With rev-vdW-DF2, we obtain for splitting of CH2C(O)CHCO* into co-products CH2C(CH)O* and CO* on the (111) face of platinum a transition-state C–C bond length for the bond being broken of 2.17 Å, a magnitude of the imaginary frequency at the transition state in the rigid-slab approximation of 408 cm⁻¹, a net adsorbate charge at the transition state from Bader analysis of -0.12 e and an E_ZPE(TS) − E_ZPE(IS) of -0.08 eV.